First-principles data

At the TASK on r2SCAN geometries level, cubic SrTiO3:Sb (Pm-3m) with Sb_Ti on 3.7% of Ti sites, 6.2×10²⁰ cm⁻³ (periodically repeated neutral dopants, lattice constants fixed at the undoped r2SCAN values, no SOC) (remark: not checked against measurements; forms that distort the whole host were lower) shows an EF − EC (rigid-band approximation, undoped host at the same electron concentration) of 0.102 eV and a N(EF) of the undoped host with rigid bands filled to the same electron concentration of 1e+22 per eV per cm³. At the LAK on r2SCAN geometries level, Ga-doped MgZnO2 (Pmc2₁), 6.25% Ga_Mg, 1.3×10²¹ cm⁻³ (chemically ordered alloy, periodic neutral impurities, r2SCAN lattice of the undoped host, spin-orbit coupling neglected) (remark: not checked against measurements) shows an EF relative to the CB edge (undoped host, equal number of excess electrons, jellium countercharge) of 1.086 eV. At the TASK on r2SCAN geometries level, α-Ga2O3 (R-3c) with F on 2.08% of the O sites (1.3×10²¹ cm⁻³) (periodic array of neutral dopants, at the undoped r2SCAN lattice, no spin-orbit coupling) (remark: not checked against measurements) shows an EF relative to the CB edge (undoped host, equal number of excess electrons, jellium countercharge) of 1.214 eV. According to HSE06 on r2SCAN geometries, BP:Se (F-43m, [Se] = 2.7×10²¹ cm⁻³, 6.25% of the P sublattice) (periodically repeated neutral dopants, lattice constants fixed at the undoped r2SCAN values, no SOC) (remark: not checked against measurements) has an EF − EC (rigid-band approximation, undoped host at the same electron concentration) of 0.476 eV and a N(EF) of the undoped host with rigid bands filled to the same electron concentration of 9.5e+21 per eV per cm³.